Computed values

With DFT (r2SCAN), we obtain for a (10$\bar{1}$0)-oriented surface of ScPd$_2$Sn (space group P6$_3$/mmc) (11.6 Å thick film) a calculated energy band gap of 0.00 eV. When bulk ScPd2Sn (BiF3 type, Fm-3m) is measured, the band gap is 0 eV (a metal, no gap). Calculations on the (10-10) surface of CoPd (space group P-3m1) (6.8 Å film) with hybrid DFT (HSE06) yield a density of states N(E) averaged over approximately E$_F$ ± 0.2 eV of 0.396 states/eV per atom, a spin polarization near the Fermi level of -37.74 % and a largest on-site spin moment of 2.279 Bohr magnetons. Calculations on a (100)-oriented surface of MgTiIrPt (space group I$\bar{4}$m2) (6.2 Å thick film) with DFT-PBEsol yield an electron work function of 4.46 eV. Calculations on the (010) surface of PtPdSi2 (space group P21/m) (7.1 Å film) with DFT (r2SCAN) yield a γ$_{surf}$ of 1.54 J/m². Calculations on a (101)-oriented surface of Zr$_2$Ir (space group I4/mcm) (4.3 Å thick film) with DFT-PBEsol yield a γ$_{surf}$ of 1.92 J/m². With PBEsol+DMFT, we obtain for the (100) surface of Co2PtNi (space group I4/mmm) (3.6 Å film) a calculated energy band gap of 0.00 eV. Calculations on Ni4CuAl5 (space group P4/mmm) with optB88-vdW (remark: doubtful: it includes the strain energy of another functional's geometry) yield a formation energy per atom of -0.54 eV per atom. With HSE12s, we obtain for a (110)-oriented surface of SrAg$_2$Al$_2$ (space group P4/nmm) (6.6 Å thick film) an electron work function of 3.48 eV. Calculations on Mg$_2$TaN$_3$ (space group C2/m) with PET-MAD-S 1.6 (machine-learned potential) (remark: without LO-TO splitting) yield a highest-frequency Γ mode without LO–TO splitting of 753 cm^-1. With MACE-MPA-0 (machine-learned potential), we obtain for BaPdSi (space group P2$_1$3) a formation energy per atom of -0.73 eV per atom. With DFT (LDA), we obtain for a (001)-oriented surface of SnF$_3$ (space group Fm$\bar{3}$m) (8.7 Å thick film) an electron affinity of 4.68 eV. With hybrid DFT (HSE06), we obtain for a (110) film of MgAgBi (~12 Å thick, outermost Ag replaced by Hg) a density of states N(E) averaged over approximately E$_F$ ± 0.2 eV of 0.388 states/eV per atom. With DFT-PBEsol, we obtain for a (100)-oriented surface of SrAuZn$_2$Sn (space group I4mm) (8.9 Å thick film) a γ$_{surf}$ of 0.88 J/m². Calculations on a sheet of InCrS$_3$ (space group Cmc2$_1$) (2-layer) with DFT (LDA) yield an electron affinity of 5.28 eV. With PBEsol+DMFT, we obtain for a titanium substitutional on chromium (Ti$_\text{Cr}$) in CrGaAl$_2$ (space group I4/mmm) (1 out of 8) a largest lasting magnetic moment of any d shell in the paramagnetic regime of 1.635 Bohr magnetons and a largest equal-time local magnetic moment of any d shell of 2.469 Bohr magnetons. Calculations on CaPdAs (space group Amm2) with DFT (r2SCAN) yield a length of lattice vector b of 4.238 Å, a c of 7.346 Å, a D$_{calc}$ of 5.736 g cm⁻³, an average nearest-neighbor distance of 2.697 Å and an average nearest-neighbor distance around As (CN = 3) of 2.448 Å. With PBEsol+DMFT, we obtain for MoCuAl$_2$ (space group P4/mmm) a largest lasting magnetic moment of any d shell in the paramagnetic regime of 0.350 Bohr magnetons and a largest equal-time local magnetic moment of any d shell of 1.717 Bohr magnetons. With AM05, we obtain for a neutral hydrogen interstitial defect (H$_\text{i}$) in Cs$_2$BaSn$_2$Te$_4$ (space group C2/m) (relative to the pure elements, supercell of 27 atoms) (remark: doubtful: it includes the strain energy of another functional's geometry) a defect formation enthalpy ΔH$_f$ of 0.99 eV. With DFT (r2SCAN), we obtain for Al substituting for Si in FeSi2 (space group P4/mmm) (1 in 36) a unit-cell parameter a of 2.682 Å, a c of 5.124 Å, an average bond length at the dopant site (5 nearest neighbors) of 2.419 Å and a change in cell volume per atom of 0.454 %. With DFT (r2SCAN), we obtain for a (100)-oriented surface of BaGa$_3$Al (space group I4mm) (11.4 Å thick film) (remark: doubtful) a density of states N(E) averaged over approximately E$_F$ ± 0.2 eV of 0.457 states/eV per atom. Calculations on Hg substituting for In (site 3 of 4) in In4Sn3O12 (space group P1) (1 in 8) with r²SCAN+D3(BJ) yield a calculated width of the largest electronic gap close to E$_F$ of 0.543 eV and a calculated energy gap between occupied and unoccupied states of 0.543 eV. In experiments on In4Sn3O12 (R-3), the optical gap is 3.5 eV (rough estimate from transmission spectrum, degenerate n-type sputtered film, optical transmission). Calculations on a neutral mercury vacancy defect (Vac$_\text{Hg}$) in Cu$_2$HgO$_4$ (space group I4$_1$/amd) (calculated in a cell of 28 atoms) with r²SCANh yield a calculated energy gap between occupied and unoccupied states of 0.558 eV, a net μ$_{spin}$ per cell of 2 Bohr magnetons and a largest on-site spin moment of 0.425 Bohr magnetons. Calculations on Pd substituting for V in Mg2VO4 (space group Fd-3m) (1 in 4) with DFT-PBEsol (remark: doubtful) yield a density of states N(E) averaged over approximately E$_F$ ± 0.4 eV of 0.358 states/eV per atom, a net μ$_{spin}$ per cell of 3.205 Bohr magnetons and a largest on-site spin moment of 1.126 Bohr magnetons. Calculations on a (11$\bar{2}$0)-oriented surface of Ti$_4$InC$_2$P (space group P$\bar{6}$m2) (7.8 Å thick film) with DFT (r2SCAN) yield a density of states N(E) averaged over approximately E$_F$ ± 0.2 eV of 0.519 states/eV per atom.